Computed values

rev-vdW-DF2 run on the reaction Ru(EtCp)2* → Ru(cyclo[C(CHCH3)CHCHCHCH])(EtCp)* + H* on Ru(0001) precovered with 10.1 H per nm², 1.59 nm² cell (remark: this method missed its lab check on clean surfaces' barriers; the search may have missed a lower arrangement of the layer) finished: activation energy from the adsorbed reactant = 0.51 eV, coverage-induced shift of the transition-state energy from its clean-surface value, both relative to the gas phase = 0.32 eV